Simulation summary

D011 nickel trialuminide
functional: rev-vdW-DF2
nearest-neighbor Al-Al distance: 2.738 Å
minimum Al-Ni distance: 2.442 Å

diamond cubic Si (Fd-3m), Bi on Si's site next to a vacancy of Si, net spin 1 μB at charge 0 and 2 μB at charge -1
functional: r2SCAN + one-dimensional multiphonon theory with HSE06 coupling
remark: the spin is unsure; may be a broken-symmetry spin state; other routes probably dominate; such values missed their lab check badly, and real capture can be far faster
direct MPE electron capture cross section at 300 K (initial charge 0): 8.9e-16 cm²